Within rVV10, rhombohedral CaS₂O₆ (#146) is found to have an elastic constant C33 of 20.66 GPa, an elastic constant C44 of 1.93 GPa and a Poisson's ratio (Voigt–Reuss–Hill average) of 0.302.
Within DFT-PBEsol, rhombohedral In₆AlP₂As₅ (#160) is found to have an elastic constant C33 of 113.3 GPa, an elastic constant C44 of 25.54 GPa, a Poisson's ratio (Voigt–Reuss–Hill average) of 0.292 and a Vickers hardness (empirical model) of 4.404 GPa.